crystal  space group  theory  N(E) within ~0.4 eV of EF [states/eV per atom]
AlRu₂Si  P4/mmm  rMS-RPBEl  0.430